Within ωB97M-V//ωB97X-D3(BJ), gaseous PtF(acac) (name: (acetylacetonato)fluoroplatinum) is found to have a weight of Pt-centered 5d orbitals in the vertical-ionization hole orbital of 60 %, a weight of F-centered 2p orbitals in the vertical-ionization hole orbital of 16 %, a weight of O-centered 2p orbitals in the vertical-ionization hole orbital of 13 %, a weight of C-centered 2p orbitals in the vertical-ionization hole orbital of 10 % and an RMS radius of the orbital vacated by vertical ionization of 1.7 angstrom.